Simulation summary

HSE06 gives a (001) slab of orthorhombic WPt3 (space group Pmmn, #59) (9.7 Å film) (remark: doubtful: it includes the strain energy of another functional's geometry) a surface energy σ of 2.06 J/m2. PET-MAD-S 1.6 (machine-learned potential) predicts that a (100) slab of tetragonal MgTi2Ga2 (space group P4/mbm, #127) (10.4 Å film) has a surface energy σ of 1.81 J/m2. r2SCAN gives a (100) slab of tetragonal Mg2IrSi2 (space group P4/mbm, #127) (9.3 Å film) a surface energy σ of 1.67 J/m2. PBEsol predicts that a (110) slab of tetragonal CaMgY2 (space group P4/mmm, #123) (7.9 Å film) has a surface energy σ of 0.88 J/m2. HSE06 gives the (010) surface of Pb3Sn2Se5 (space group Immm) (9.1 Å film) a surface energy σ of 0.22 J/m2. MACE-MPA-0 (machine-learned potential) predicts that the (11-20) surface of Sc2PAs (space group P63/mmc) (9.4 Å film) has a surface energy σ of 1.29 J/m2. SevenNet-0 (machine-learned potential) predicts that a (100) slab of tetragonal YbGa2Al2 (space group I4/mmm, #139) (8.3 Å film) has a surface energy σ of 0.71 J/m2. PBEsol predicts that a (11-20) slab of rhombohedral Pt2PdGe4 (space group R-3m, #166) (7.9 Å film) has a surface energy σ of 1.07 J/m2. SOGGA predicts that the (010) surface of AlNbO4 (space group C2/c) (10.1 Å film) (remark: doubtful: it includes the strain energy of another functional's geometry) has a surface energy σ of 1.72 J/m2. LDA gives a (100) slab of tetragonal PuMn2Si2 (space group I4/mmm, #139) (5.7 Å film) (remark: doubtful) a surface energy σ of 2.47 J/m2. MACE-MPA-0 (machine-learned potential) gives the (101) surface of Mo2Ni (space group I4/mcm) (9.2 Å film) a surface energy σ of 2.51 J/m2. WC gives a (100) slab of tetragonal RbMgSb (space group P4/nmm, #129) (17.0 Å film) (remark: doubtful: it includes the strain energy of another functional's geometry) a surface energy σ of 0.47 J/m2. r2SCAN+D3(BJ) gives the (11-20) surface of Mg2YPd4Al (space group R-3m) (11.3 Å film) (remark: doubtful: it includes the strain energy of another functional's geometry) a surface energy σ of 1.49 J/m2. LDA predicts that a (010) slab of orthorhombic Zn2HfO4 (space group Pbam, #55) (4.8 Å film) (remark: doubtful: it includes the strain energy of another functional's geometry) has a surface energy σ of 0.60 J/m2. r2SCAN predicts that a (11-20) slab of rhombohedral Pb3Sn2Se4Te (space group R3m, #160) (6.5 Å film) has a surface energy σ of 0.39 J/m2. vdW-DF-C09 gives a (100) slab of monoclinic Ti2Te (space group C2/m, #12) (14.1 Å film) (remark: doubtful: it includes the strain energy of another functional's geometry) a surface energy σ of 0.99 J/m2. HISS gives a (100) slab of tetragonal HfCoSi (space group P4/nmm, #129) (7.4 Å film) (remark: doubtful: it includes the strain energy of another functional's geometry) a surface energy σ of 2.82 J/m2. MACE-MPA-0 (machine-learned potential) predicts that a (110) slab of orthorhombic K2Pd2CoS4 (space group Fmmm, #69) (7.9 Å film) has a surface energy σ of 0.64 J/m2. LDA gives a (11-20) slab of trigonal CaSn2Te3 (space group P-3m1, #164) (8.9 Å film) (remark: doubtful: it includes the strain energy of another functional's geometry) a surface energy σ of 0.45 J/m2. HSE06 gives a (010) slab of orthorhombic Y3GaSe2 (space group Immm, #71) (11.5 Å film) (remark: doubtful: it includes the strain energy of another functional's geometry) a surface energy σ of 0.68 J/m2. PBEsol gives a (100) slab of tetragonal CaGa4 (space group I4/mmm, #139) (13.0 Å film) a surface energy σ of 0.74 J/m2. r2SCAN gives a (11-20) slab of rhombohedral Ir2CoPt (space group R3m, #160) (6.7 Å film) (remark: doubtful) a surface energy σ of 2.54 J/m2. PBEsol gives the (11-20) surface of Hf3Co2NiSi3 (space group P3m1) (7.9 Å film) a surface energy σ of 1.98 J/m2. PET-MAD-S 1.6 (machine-learned potential) predicts that a (100) slab of monoclinic FrAsSe3 (space group P21, #4) (19.8 Å film) has a surface energy σ of 0.35 J/m2.